Simulation summary

| compound | symmetry | case | functional | remark | effective mass of electrons [m₀] |
|---|---|---|---|---|---|
| rhombohedral B₂Al₃P₂As₃ | R3m | - | HLE17 | - | 0.29 |
| monoclinic MgZnCd₂S₂Se₂ | Pm | - | DFT (LDA) | - | 0.11 |
| half-Heusler NbIrSn | - | - | TASK | - | 0.25 |
| Mg2CdZnSe2S2 | Amm2 | - | r²SCAN+D3(BJ)-ATM | - | 0.20 |
| trigonal GaBNP | P3m1 | - | DFT-PBEsol | - | 0.24 |
| tetragonal In₄GaP₅ | I-4 | - | mTASK | - | 0.12 |
| trigonal GaB₃As₃Bi | P3m1 | - | DFT-HSE06 | - | 0.28 |
| trigonal NaTlS | P3m1 | - | DFT-HSE06 | - | 0.23 |
| tetragonal B₂NP | P-4m2 | under biaxial strain of +1.6% in the (001) plane | rev-vdW-DF2 | - | 0.30 |
| cubic LiRbTe | F-43m | - | WC | - | 0.27 |
| Mg2ZrTiN4 | P2/m | - | DFT (LDA) | doubtful | 0.38 |
| rhombohedral Al₇P₂Sb₅ | R3m | - | DFT-PBEsol | doubtful: the gap is so narrow that the bands may be inverted | 0.14 |
| rhombohedral YGaF₆ | R-3 | - | DFT-PBEsol | - | 0.61 |
| Ta3VPt4Al4 | P-43m | - | DFT-r2SCAN | - | 0.20 |
| cubic Ca₆Pb₂NF | Fm-3m | - | mBJ | - | 0.11 |
| trigonal BeMg₃SeTe₃ | P3m1 | - | DFT-r2SCAN | - | 0.23 |
| tetragonal Sr₂ScTaO₆ | P4/mmm | - | DFT-r2SCAN | - | 0.62 |
| orthorhombic MgHgS₂ | Pmc2₁ | - | r²SCAN+D3(BJ)-ATM | - | 0.20 |
| rhombohedral MnHfBr₆ | R-3 | - | HISS | - | 0.87 |
| trigonal CaSnWO₆ | P312 | - | MS-PBEl | - | 0.75 |
| trigonal ScGaAl₂N₄ | P3m1 | - | mBEEF | - | 0.97 |
| Sr3SiO | Imma | - | r²SCAN+D3(BJ) | - | 0.13 |
| triclinic ZnCd₃As₄P₄ | P1 | - | r²SCAN+rVV10 | - | 0.25 |
| monoclinic Ba₂SbNbO₆ | C2/m | - | AM05 | doubtful | 0.48 |